Simulation summary

| compound | system | method | remark | result |
|---|---|---|---|---|
| isolated neutral Kr–Tl atom pair | lowest electronic state found, classical scattering by the repulsive part of the potential, by centre-of-mass energy | scalar-relativistic CCSD(T) | not checked against measurements | transport cross section at 100 eV 5.50 Å²; transport cross section at 300 eV 3.47 Å²; transport cross section at 1000 eV 1.97 Å²; transport cross section at 3000 eV 1.07 Å² |
| interstitial hydrogen near the interface between amorphous ZrO2 and the underlying amorphous Al2O3 | 0.6 Å into the amorphous Al2O3 from interface 1, bonded to 1 O at charge +1, bonded to 1 Al + 1 Zr at charge -1, Fermi level at the VBM of amorphous ZrO2, against H2 molecules | r²SCAN | one site in one model; not checked against measurements | E_form(q = +1) -2.41 eV; E_form(q = -1) 3.64 eV |
| clean Ru(0001) | tetrakis(dimethylamido)hafnium adsorbed on a full inhibitor layer of CF3COOH (bound by CF3COOH → C2O2F3* + ½ H2; 6.3 per nm²), 1.57 nm² cell, gas at 10 Pa | transition-state theory on rev-vdW-DF2//r2SCAN+rVV10 | not checked against measurements; the adsorbed precursor is ionized, so this holds only at about one per cell; with estimated vibrations | log10 of the equilibrium site occupancy (fraction of sites) by the intact molecule at 250 °C, neglecting reactions -8.4 |
| a free-standing (001) film of 4 cation layers cut from tetragonal (P42/nmc) ZrO2 | indexed on a 3.6 × 3.6 × 5.2 Å cell, bare | r2SCAN+rVV10 | not checked against measurements | E_surf (mean of both faces) 1.63 J m-2; energy above the bulk monoclinic (P21/c) polymorph 718.0 meV per cation; energy of the parent bulk crystal relative to the bulk monoclinic (P21/c) phase 60.9 meV per cation; absolute value of the vacuum-level discontinuity across the film 0.00 eV |